DFT results

1. clean (0001) facet of Ru, reaction [C6H6N]* + Ru(dmbd)(CO)3 → [C6H6N]Ru(dmbd)(CO)2* + CO (Ru(dmbd)(CO)3 = tricarbonyl(2,3-dimethylbutadiene)ruthenium) at a full inhibitor layer of aniline (bound by aniline → C6H6N* + ½ H2; 1.9 per nm²), 1.57 nm² supercell: r2SCAN+rVV10 (remark: not checked against measurements; from a constrained structure, not a true saddle) transition-state energy (relative to the separated reactants) -0.39 eV, activation barrier (from the adsorbed state) 0.49 eV
2. Y-substituted wurtzite Al$_{0.67}$Sc$_{0.33}$N (16.7% cation-site substitution), (0001)-oriented film at +3% biaxial strain, single Al$_{24}$Sc$_{16}$Y$_{8}$N$_{48}$ special quasirandom structure, monodomain: DFT (PBEsol) (remark: not checked against measurements) elastic constant C11 231 GPa, elastic constant C12 140 GPa, elastic constant C13 117 GPa, elastic constant C33 117 GPa, elastic constant C44 115 GPa
3. AlN, substitutional carbon impurity at the nitrogen site, μ$_{tot}$(q = 0) = 1 μB, μ$_{tot}$(q = -1) = 0 μB: DFT (r2SCAN) (remark: this level is far from its measurements; such values missed their lab check) emission width at 0 K (electron capture at charge 0) 0.57 eV
4. 4H-SiC (P6$_{3}$mc, No. 186), oxygen in an interstitial position adjacent to a substitutional arsenic impurity at the silicon site, 4H polytype, charge 0, spin 1/2, on the quasi-cubic site of Si, about C1 symmetry, nucleus: Si with 1 O at 1.63 Å and 3 C at 1.85 to 1.87 Å, with the most spin: r2SCAN on HSE06 geometries (remark: this charge is never the stable one; probably depends on the cell's size) net spin on the atom (in its Voronoi cell) 0.199 electrons
5. bixbyite In2O3 (Ia-3), vacancy of O, charge +1, spin 1/2, about C1 symmetry, nucleus: In with 6 O at 2.17 to 2.28 Å, 3.36 Å from the atom with the most spin: r2SCAN on HSE06 geometries (remark: probably depends on the cell's size) quadrupole coupling eQVzz/h of ¹¹⁵In 165 MHz, net spin on the atom (in its Voronoi cell) 0.007 electrons
6. reaction Ti(CH3CH(CH3)O)4* → Ti(CH3CH(CH3)O)3* + CH3CH(CH3)O* on Si-terminated C49-TiSi2(021) (axes a < c < b): rev-vdW-DF2 (remark: this method puts whole depositions too far uphill) reaction energy (each species adsorbed separately) -0.75 eV
7. gas-phase reaction TiCl$_{4}$(OH$_{2}$)⁻ → TiCl$_{3}$(OH$_{2}$)⁻ + Cl: ωB97M-V//ωB97X-D3(BJ) (remark: not checked against measurements; far from the other functionals) dissociation energy at 0 K 4.26 eV
8. aqueous cleavage of the Ge-Si bond of Ge(OSiH3)2(SiH3)-SiH3 (a cluster model of SiGe under its native oxide) by F⁻, plus 3 explicit H2O, etchant conc. 1 M, proceeding associatively: LC-ωPBE-D3(BJ)/SMD//B3LYP-D4 (remark: this method missed its lab check; no saddle was found, so a constrained structure stands in for it) Gibbs energy of the first transition state relative to the separated reactants (Ge-F forms, 25 °C) 50.9 kJ/mol
9. free pair of neutral lithium and platinum atoms, lowest-lying state found, measured from the free-atom dissociation limit: scalar-relativistic PBE0 (remark: not checked against measurements) interaction energy (0.4 Å apart) 728.7 eV, interaction energy (0.45 Å apart) 520.9 eV, interaction energy (0.5 Å apart) 379.5 eV, interaction energy (0.6 Å apart) 211.8 eV
10. O vacancy in the vicinity of the a-InGa$_{3}$Zn$_{2}$O$_{8}$/a-Al$_{2}$O$_{3}$ interface, 1.7 Å into the amorphous InGa3Zn2O8 from interface 2, total charge 0, reaction: the O vacancy + H2 → 2 H on its cations: r2SCAN+rVV10 (remark: one path at one site in one model; not checked against measurements) reaction energy (final less initial state) -0.12 eV
11. α-quartz SiO$_{2}$ (P3$_{2}$21, No. 154), hydrogen in an interstitial position, charge +1, C1 symmetry, local vibrational mode: the highest of 2, mainly a stretch of O-H: RPBE at r2SCAN's lattice (remark: may depend on the cell's size and k-points; rough, as the stretch pulls hard on its neighbours) harmonic wavenumber 3173 cm-1
12. gaseous Al(CH3)BrCl, 10 Pa in 100 Pa of N2: unimolecular rate theory on ωB97M(2)//PBE0-D3(BJ) (remark: the same calculation in ωB97M-V missed its lab check on main-group rates) log10 of an upper bound on the total one-step unimolecular decomposition rate in s⁻¹ (100 °C) -31.2, log10 of an upper bound on the total one-step unimolecular decomposition rate in s⁻¹ (200 °C) -20.9, log10 of an upper bound on the total one-step unimolecular decomposition rate in s⁻¹ (300 °C) -14.4, log10 of an upper bound on the total one-step unimolecular decomposition rate in s⁻¹ (400 °C) -9.9, temperature at which an upper bound on the total one-step unimolecular decomposition rate reaches 0.01 s⁻¹ 735 °C
13. Ir–ring bond cleavage in adsorbed Ir(cyclo[C(CHCH$_{3}$)CHCHCHCH]) on Ir(211), giving Ir* and cyclo[C(CHCH$_{3}$)CHCHCHCH]*: RPBE//rev-vdW-DF2 (remark: this method puts whole depositions too far uphill) reaction energy (each species adsorbed separately) 0.52 eV
14. polar orthorhombic ZrO$_{2}$, substitutional barium impurity at the zirconium site: DFT (r2SCAN) unpaired electrons (charge +4) 0.0, unpaired electrons (charge +2) 0.0, unpaired electrons (charge +1) 1, unpaired electrons (charge 0) 0.0, unpaired electrons (charge -1) 1, unpaired electrons (charge -2) 0.0
15. GaN, nitrogen monovacancy adjacent to a substitutional lithium impurity at the gallium site, charge-state-specific ground-state geometry: DD-r2SCAN (remark: not checked against measurements) relaxation volume (charge -1, Fermi level at the valence band top) -2.3 Å³, relaxation volume (charge -1, Fermi level at the conduction band bottom) -8.3 Å³, slope of the formation energy with tensile biaxial strain in the (001) plane (charge -1, Fermi level at the valence band top) 108 meV/%, slope of the formation energy with tensile strain under uniaxial stress along [100] (charge -1, Fermi level at the valence band top) 36 meV/%
16. gas-phase dissociation TiF(NMe2)⁺ → TiF⁺ + NMe2: ωB97M-V//ωB97X-D3(BJ) (remark: not checked against measurements; unsure, as CCSD(T) disagrees) dissociation energy at 0 K 3.77 eV
17. M-phase (P21/c) Hf$_{0.5}$Zr$_{0.5}$O$_{2}$ (100) film with 6 layers of metal ions and vacuum on both sides, Hf and Zr on alternate atomic planes, top and bottom surfaces each with 1 O exchanged for 1 NH per 27 Å² cell: one-shot HSE06 on r2SCAN+rVV10 orbitals and geometries (remark: not checked against measurements) surface energy (mean of both faces, relative to the crystal and free NH3 and H2O at 0 K) 2.33 J/m², energy relative to the bulk monoclinic (P21/c) phase and free NH3 and H2O at 0 K 663.8 meV per cation, energy change from the bare film (per O replaced by NH, taking up NH3 and giving off H2O, negative if favorable) 1.041 eV
18. non-crystalline In–Ga–Zn oxide with [In]:[Ga]:[Zn] = 3:1:2, nearest metal to an H on metal at interstitial H (charge -1): r2SCAN ΔSCF (remark: not checked against measurements; a learned potential made the glass; some sites include a lasting rearrangement of the glass; most sites probably have a lower form) scatter (1σ) of the core-level In 3d binding-energy shift (over 8 sites where that is In) 0.21 eV
19. amorphous Ga2O3, O vacancy (charge +1; the missing O was bonded to 3 Ga; nearest metals Ga at 1.7 Å, Ga at 2.0 Å, Ga at 2.3 Å, Ga at 3.3 Å and Ga at 3.3 Å): DFT (r2SCAN) (remark: not checked against measurements; a learned potential made the glass; this form is never the stable one in HSE06) standard deviation of the whole ESR pattern from In, Ga and H hyperfine splittings 68.7 mT, standard deviation of the whole ESR pattern from In, Ga and H hyperfine splittings (without the nucleus that adds most) 26.9 mT, participation ratio of the spin (as a share of a cell of about 180 atoms) 0.042
20. B-substituted wurtzite GaN (12.5% cation-site substitution), stress-free, Ga$_{42}$B$_{6}$N$_{48}$ SQS supercell, one configuration, monodomain: hybrid DFT (HSE06) (remark: not checked against measurements) piezoelectric constant e31 -0.30 C/m², piezoelectric constant e15 -0.19 C/m², piezoelectric constant e31,f of a clamped film -0.40 C/m²
21. gas-phase reaction TiCp(OMe)3 + SiH4 → TiCpH(OMe)2 + SiH3(OMe): ωB97M(2)//PBE0-D3(BJ) (remark: not checked against measurements) reaction enthalpy at 298 K 40.0 kJ/mol
22. TaC (Fm-3m), Cu on Ta's site: DFT (r2SCAN) (remark: not checked against measurements) solution energy (against bulk Cu and bulk Ta) 3.92 eV
23. hydroxylated (001) surface of monoclinic HfO$_{2}$ with 7.6 bridging OH groups per nm², Cl atom (in Cl3Hf; bonded to Hf, and to Hf of the surface; accepting an H bond from O) of the adsorbed product of the step O-H* + HfCl4 → O-HfCl3* + HCl, surface coverage 0.95 nm⁻²: HSE06 ΔSCF on r2SCAN+rVV10 geometries (remark: its lab check passed, but had no case like this; the product may have lower forms) core-level Cl 2p3/2 binding energy (from the vacuum level of the adsorbate-free surface, calibrated to one measured line) 204.21 eV
24. [Al(C$_{2}$H$_{6}$O$_{2}$)(H$_{2}$O)$_{5}$]³⁺ complex in water, octahedral, singlet, ligand bound by 1 alcohol OH, protonated at alcohol O and coordinated alcohol O; ligand, in any protonation state: ethylene glycol: ωB97M-V/SMD//B3LYP-D4 with no outer waters Wiberg bond order from Al to the ligand's alcohol OH 0.37, lowest Wiberg bond order from Al to water 0.37, highest Wiberg bond order from Al to water 0.40